Calculated properties

When a Cu-for-As substitution (Cu_As) in alpha-As₂Se₃ (occupying 4e with 3 Se neighbours at an average 2.43 Å) is calculated with HSE06, the shortest Cu–Se separation, defect charge +2 is 2.40 Å, the off-center displacement of Cu (charge state +2) is 1.95 Å, the shortest Cu–Se separation, defect charge -1 is 2.32 Å, the off-center displacement of Cu (charge state -1) is 0.92 Å, the shortest Cu–Se separation, defect charge -2 is 2.34 Å and the off-center displacement of Cu (charge state -2) is 0.94 Å.